First-principles data

Calculations on the gas-phase product complex Hf(N(CH3)2)3(SiH3)·SiH3N(CH3)2 from the silylation Hf(N(CH3)2)4 + Si2H6 (calculated as a singlet) with ωB97X-D3(BJ) yield a relative entropy at 298 K and 1 bar (vs. separated reactants) of -189.0 J/(mol K) and a Hirshfeld charge of the first reactant fragment of 0.14 e.
Calculations on a Si atom (bonded to 2 H and 2 N) of intact adsorbed SiH2(NEt2)2 on bare Ru(0001) (coverage 0.63 per nm²) with PBEsol ΔSCF on r2SCAN+rVV10 geometries (remark: its lab check passed, but had no case like this; at best metastable, as a reacted form is lower; a charge-transfer final state, so the main line may lie higher) yield a Si 2p3/2 core-level binding energy relative to EF (calibrated against one experimental peak) of 100.97 eV.
Calculations on the gallium recoil atom in ordered In0.5Ga0.5As (CuAu-ordered zinc blende, PKA bonded to 4 As, 144-atom supercell, 0 K, recoil ≈3° off [111], 5° from the nearest bond direction, impact parameter 0.2 Å to the As atom 2.5 Å ahead, single trajectory at E_PKA = 13.1 eV) with HSE06 on r2SCAN geometries (remark: not checked against measurements) yield a highest potential energy of any trajectory frame, referenced to the ideal crystal of 10.41 eV.
Calculations on the sublimation 1/2 Hf2(C6H15NSi)2(NMe2)4(s) → HfC10H27N3Si(g) (C6H15NSi has SMILES CC[Si]([N-2])(CC)CC) (molecular solid, P21/c, 2 f.u. per primitive cell, assumed isostructural with the titanium analogue) with r2SCAN-D4//rev-vdW-DF2 (remark: the same calculation in rev-vdW-DF2 missed its lab check on differences between like compounds) yield a magnitude of the static lattice energy (vibrations neglected) of 344.9 kJ mol⁻¹ and a Δ_subH at 298 K of 342.6 kJ mol⁻¹.
With LC-ωPBE-D3(BJ)/SMD//B3LYP-D4, we obtain for the aqueous cleavage of the Si-O bond of Si(OH)3-OAs(OH)2 (a cluster model of arsenic-doped oxide) by HF2⁻ with NH4⁺ (explicit solvation by 3 extra waters, 1 molar etchant in preassociated form, associative channel) (remark: this method missed its lab check) a Gibbs free energy barrier at 25 °C (largest rise from the reactants or any preceding minimum) of 45.5 kJ mol⁻¹ and a log10 k (Eyring, per bond, k in s⁻¹, 25 °C, 1 M preassociated etchant) of 4.8.
With ωB97M-V/SMD//B3LYP-D4, we obtain for the oxidative attack of aqueous H2O2 on the Si–C bond of the Si(OH)2F-CH3 cluster used to model a low-κ organosilicate (3 extra explicit H2O, [etchant] = 1 M, multistep oxidation pathway) (remark: this method missed its lab check) an electronic energy of the reactant complex relative to the isolated reactants of -41.9 kJ mol⁻¹, an electronic energy of the first transition state (Si–O bond formation with hydrogen transfer) with respect to the isolated reactants of 12.0 kJ mol⁻¹, an Eel(adduct intermediate) − Eel(separated reactants) of 9.0 kJ mol⁻¹ and an electronic energy of the post-reactive complex measured from the reactants at infinite separation of -376.4 kJ mol⁻¹.
With HSE06, we obtain for Ca on Hf's site next to interstitial Li in monoclinic HfO2 (space group P21/c) (in its lowest form at each charge) (remark: not checked against measurements) a lowest eigenvalue of the elastic dipole tensor in charge state -1, with the Fermi level at the VBM (positive for lattice expansion) of 5.6 eV, an intermediate principal value of the elastic dipole tensor (positive = expansive) for charge state -1, Fermi level at the VBM of 9.5 eV and a largest elastic dipole eigenvalue at charge -1, Fermi energy at the valence-band maximum (positive if the lattice expands) of 17.4 eV.
Calculations on the C interstitial adjacent to Te on a lattice site in Si (spin magnetic moments of 0 and 1 μB in charge states +2 and +1, respectively) with HISS (remark: this method missed its lab check) yield a (2+/+) defect level above the top of the valence band of 0.47 eV and a (2+/+) defect level below the bottom of the conduction band of 0.95 eV.
With r2SCAN + T-matrix and Boltzmann transport, we obtain for Sb incorporated on the Zn sublattice in ZnO (q = +2, 1 unpaired spin, defect density 1e20 cm⁻³, without phonon-carrier scattering) (remark: this method missed its lab check on dopants that give free carriers; leaves out scattering by the defect's spin or reorientation) an average mass-only phonon-defect scattering rate at 1.5 THz of 1.1 ns⁻¹, an average mass-only phonon-defect scattering rate at 2 THz of 5.8 ns⁻¹, an average mass-only phonon-defect scattering rate at 3 THz of 23 ns⁻¹ and an average mass-only phonon-defect scattering rate at 4 THz of 17 ns⁻¹.
With PBEsol (partly with r2SCAN force constants) + T-matrix and Boltzmann transport, we obtain for Mn incorporated on the Ga sublattice in GaSb (defect charge -1, spin moment 5 μB, phonon-electron scattering not included) (remark: the same calculation in r2SCAN missed its lab check on dopants that give free carriers; the defect's scattering is probably a little low; leaves out scattering by the defect's spin or reorientation; the host's gap nearly or wholly closes in this functional) a phonon thermal conductivity at 300 K and a defect density of 1 × 10¹⁷ cm⁻³ of 29.9 W m⁻¹ K⁻¹, a lattice thermal conductivity (LTC) with 1 × 10^18 defects/cm^3 at T = 300 K of 29.5 W m⁻¹ K⁻¹, a lattice thermal conductivity κl (300 K, 1e19 defects/cm³) of 26.6 W m⁻¹ K⁻¹, a lattice thermal conductivity at 300 K for a defect concentration of 1 × 10²⁰ cm⁻³ of 17.2 W m⁻¹ K⁻¹ and a lattice part of the thermal conductivity at 300 K with 1 × 10²¹ defects per cm³ of 7.95 W m⁻¹ K⁻¹.
With DD-PBE0 on HSE06 geometries, we obtain for Mg incorporated on the Al sublattice adjacent to Mg incorporated on the Al sublattice in theta-Al2O3 (charge 0, spin 1, on the Al site with 6 O at a mean 1.93 Å and the Al site with 6 O at a mean 1.93 Å, about Ci symmetry, nucleus: O with 2 Al at 1.75 to 1.92 Å and 2 Mg at 2.01 to 2.06 Å, 2.83 Å from the atom with the most spin, mean of 2 alike) an isotropic ¹⁷O HFCC of -1.56 MHz, a ¹⁷O anisotropic HFCC A_aniso (A∥ = A_iso + 2A_aniso) of -2.14 MHz, a ¹⁷O CQ of -2.02 MHz and a spin-up minus spin-down electron count in the atom's Voronoi cell of 0.021 electrons.
Calculations on the reaction Ti(N(CH3)2)2Cl2* → Ti(N(CH3)2)Cl2* + N(CH3)2* on Al-terminated Al3Ti(110) precovered with 2.9 N(CH3)2 per nm² (1.4 nm² cell) with harmonic transition-state theory on r2SCAN+rVV10//rev-vdW-DF2 (remark: the same calculation in rev-vdW-DF2 missed its lab check on clean surfaces' barriers; the layer rearranges into a higher form than its reference, and a lower one may exist; may include the slab's own magnetism; may be too fast, as any rise to the separated fragments isn't counted) yield a log10 of the forward rate constant in s⁻¹ at 200 °C of 0.7, a log10 of the forward rate constant in s⁻¹ at 300 °C of 2.7 and a log10 of the forward rate constant in s⁻¹ at 400 °C of 4.0.
With LAK on r2SCAN geometries, we obtain for a Ga atom (bonded to 5 O at 1.84 to 2.25 Å) in amorphous InGaO_x (In/Ga = 3/1) (melt-quench model no. 8, without defects) (remark: such values missed their lab check; a learned potential made the glass) a ⁷¹Ga quadrupolar coupling constant C_Q of -21.5 MHz.
With r²SCAN, we obtain for an O atom (bonded to 1 Ga and 3 Zn; 2.51 Å from the defect) at an O vacancy (charge 0; the missing O was bonded to 1 Ga and 3 Zn; nearest metals Zn at 1.4 Å, Ga at 1.7 Å, Zn at 1.9 Å, Zn at 2.4 Å and Zn at 3.4 Å) in amorphous GaZnO_x (Ga/Zn = 1/2) (remark: such values missed their lab check; a learned potential made the glass; the sign means little, as η is near 1) a ¹⁷O quadrupole coupling C_Q (eQV_zz/h) of -2.15 MHz and a quadrupolar asymmetry parameter ηQ of 0.92.
Calculations on an O atom (bonded to 4 Zn at 1.95 to 1.97 Å) in amorphous GaZnO_x (Ga/Zn = 1/5) (melt-quench model no. 7, without defects) with r2SCAN with semicore states (remark: such values missed their lab check; a learned potential made the glass) yield a ¹⁷O quadrupole coupling C_Q (eQV_zz/h) of 1.13 MHz.
Calculations on a vacant O site with 2 additional H near the a-HfO2/a-SiO2 interface (model #2) (0.3 Å into the a-HfO2 from interface 1) with HSE06 (remark: one site in one model; a lower structure may be missing; the passivant doesn't stay bonded at the defect; includes a wider rearrangement of the stack; an unsure charge correction; not checked against measurements) yield an energy released on binding 2 free H atoms, for EF = E_VBM of amorphous HfO2 of 10.24 eV.
Calculations on [Ti(C2H3O3)(OH)(H2O)4]²⁺ in aqueous solution (octahedral, singlet, ligand bound by 1 alcohol O, protonated at carboxyl O; ligand, in any protonation state: glycolate) with ωB97M-V/SMD//B3LYP-D4 with no outer waters yield an IAO partial charge of Ti of 1.51 e, an intrinsic atomic orbital charge on the glycolate ligand of -0.11 e, a mean net charge per inner-sphere water molecule in the intrinsic atomic orbital basis of 0.21 e, a hydroxo ligand charge q(OH) from IAO population analysis of -0.24 e and a partial charge on the most positive H atom from intrinsic atomic orbital analysis of 0.454 e.
With PBEsol on r2SCAN+rVV10 geometries, we obtain for a (100) superlattice of anatase TiO2 and SnO2 (2 and 1 cation planes in turn, stress-free, space group Imma, the ideal anatase cell's axes) (remark: not checked against measurements) a mean O Born charge Z* parallel to a of -2.77 e, an average O Born charge Z* parallel to b of -2.72 e and a mean Born effective charge Z*cc of O of -2.56 e.
With HSE06 on r2SCAN geometries, we obtain for an O atom (bonded to 2 In, 1 Ga and 1 Zn; 3.73 Å from the defect) at an O vacancy holding two H (charge 0; as two H on metals; the missing O was bonded to 2 In and 2 Ga; nearest metals Ga at 1.6 Å, Ga at 1.9 Å, In at 2.9 Å, In at 3.4 Å and In at 3.5 Å) in a-InGaZnO (In:Ga:Zn = 3:2:1) (remark: such values missed their lab check; a learned potential made the glass; includes a lasting rearrangement of the glass) a ¹⁷O quadrupole coupling C_Q (eQV_zz/h) of -1.89 MHz.
Calculations on TiSi2 (space group P6222) (C40 phase, pure shear stress on the (11-21) plane in the [-12-1-3] direction) with r²SCAN yield a shear-induced dilatation at 1.4% shear strain of 0.1 %, a shear-induced dilatation at 3.5% shear strain of 0.2 %, a shear-induced dilatation at 7% shear strain of 0.4 %, a shear-induced dilatation at 10.5% shear strain of 0.7 %, a shear-induced dilatation at 14% shear strain of 1.1 % and a shear-induced dilatation at 17.5% shear strain of 1.5 %.
Calculations on interstitial H in amorphous In-Ti oxide (In:Ti = 5:1) (155-atom sample no. 6) with r²SCAN (remark: a learned potential made the glass; not checked against measurements; the RPA puts such levels lower in energy) yield a conduction band minimum minus the (+1/-1) transition level from the lowest formation energy over sites in each charge state (only the hydride included for -1) of -1.11 eV and a CTL (+1/-1) depth from the CBM, most stable site at each charge of -0.68 eV.
With HSE06 on r2SCAN geometries, we obtain for an H atom (of a hydroxyl; nearest O at 0.966 and 1.94 Å; its O has Ga at 1.96 Å (which has 4 O), Ga at 2.04 Å (5 O)) at interstitial H (charge -1; as a hydroxyl; nearest metals Ga at 2.5 Å, Zn at 2.5 Å, Ga at 2.6 Å, Ga at 2.7 Å and Ga at 2.9 Å) in amorphous GaZnO_x (Ga/Zn = 5/1) (remark: such values missed their lab check, which had only other elements; a learned potential made the glass; metals trap two of the electrons) a C_Q(²H) of 0.287 MHz and a quadrupolar asymmetry parameter ηQ of 0.07.
With HISS, we obtain for Al on Ga's site next to a vacancy of Ga in InGaZnO4 (space group P2/m) (with its cations ordered, net spin 0 μB at charge -1 and 1 μB at charge -2, in a metastable form at charge -1) (remark: one charge is never the lowest (negative U); a lower electronic state was found; one vibration describes it poorly; such barriers missed their lab check, and real ones can be far lower) a classical electron trapping barrier from configuration-coordinate potential energy curves, defect charge -1 before capture of 0.62 eV and a classical barrier to hole trapping by the defect in charge state -2, from configuration-coordinate curves of 0.44 eV.
With r2SCAN on r2SCAN+rVV10 geometries, we obtain for a surface O atom (bonded to 3 Ti; accepting an H bond from N; 0.1 Å below the adsorbate-free surface's top heavy atom; one of 3 alike) beside reacted Hf(NEtMe)4 (turned into C12H35HfN4 (with H3 from the slab, on O)) on TiN(111) with a mixed O/OH termination (O:OH = 2:1) filling all sites of the next N layer (adsorbed at a surface density of 0.62 × 10¹⁴ per cm²) (remark: an idealized termination; other products may be lower; the hole is probably overscreened in this small cell) a Bader charge of O with the core hole (hole charge included) of -0.82 e.